compound	space group	case	theory	remark	isotropic ⁶⁹Ga hyperfine coupling a [MHz]	axial ⁶⁹Ga hyperfine coupling b (A∥ = a + 2b) [MHz]
β-Ga$_{2}$O$_{3}$	C2/m	Li substitutional on Ga paired with an interstitial Li atom, charge 0, spin 1/2, on the Ga site with 4 O at a mean 1.84 Å, about C1 symmetry, nucleus: Ga with 4 O at 1.82 to 1.86 Å, 3.31 Å from the atom with the most spin	r²SCAN on HSE06 geometries	a lower, rearranged state exists; the isotropic part lacks core polarization; in a test radical the isotropic part was over 25% off the all-electron value	-22.9	0.62